First-principles data

Within ωB97M-V//r2SCAN+rVV10, the reaction O-H* + SiH3Cl → O-SiH3* + HCl on amorphous Al2O3 with 7.2 OH per nm² (1.11 nm² cell) (remark: r2SCAN+rVV10 missed its lab check on barriers; a higher saddle may lie on the way; one patch of a glass that a learned potential made; other bonds change too; the saddle may be that of another motion; the slab has a lower form) is found to have a ΔE‡ relative to the separated reactants of -0.46 eV. The reaction O-H* + Hf(MeCp)2Me(OMe) → O-Hf(MeCp)Me(OMe)* + MeCpH (first ligand exchange) on α-cristobalite SiO2(101) with 4.9 single silanols per nm² (1.63 nm² cell) was studied in ωB97M-V//r2SCAN+rVV10 (remark: r2SCAN+rVV10 missed its lab check on barriers), where its activation barrier relative to the adsorbed state equals 1.30 eV, its ΔE<sub>TS</sub> with reactants at infinite separation as reference equals 0.05 eV, its reverse reaction barrier relative to the adsorbed product state equals 0.93 eV and its overall reaction barrier, maximum energy rise from any state to a subsequent state, including product desorption equals 1.32 eV.